DFT results

TPSS gives a neutral Ti-on-Al antisite in AlCu2Ti3 in P4/mmm (24-atom cell) a density of states N(E) averaged over approximately EF ± 0.4 eV of 1.151 states/eV per atom.
r²SCAN predicts that Co2YGe2 in Cmme has a density of states N(E) averaged over approximately EF ± 0.4 eV of 0.695 states/eV per atom.
r²SCAN gives Ti substituting for Y in Y2Pt2Pd4B in I4/mmm (12.5% Ti) a density of states N(E) averaged over approximately EF ± 0.4 eV of 0.470 states/eV per atom.
HSE gives W substituting for Ti (next to 6 C) in Ti8In2C3N3 in P-3m1 (12.5% W) a density of states N(E) averaged over approximately EF ± 0.4 eV of 0.312 states/eV per atom.